Calculated properties

intermediate complex in the ligand exchange TaF5 + AlCl3 → TaClF4 + AlCl2F in the gas phase, singlet state, after bond formation but before bond cleavage
functional: ωB97X-D3(BJ)
Ta–F separation for the bond that undergoes scission in the reaction: 2.09 Å
Ta-F Mayer bond order (bond broken by the reaction): 0.45
Al–Cl separation for the bond that undergoes scission in the reaction: 2.24 Å
Al-Cl Mayer bond order (bond broken by the reaction): 0.71
Ta-Cl internuclear distance for the bond formed in going from reactants to products: 2.55 Å
Mayer bond order of the Ta–Cl bond formed in the reaction: 0.56

gaseous TaF(NH2)⁻, triplet, anion of: amidofluorotantalum
functional: ωB97X-D3(BJ)
remark: a ground state's spin is unsure
Ta–F distance: 1.938 Å
Ta–N distance: 2.033 Å
bond angle ∠(F–Ta–N): 167 °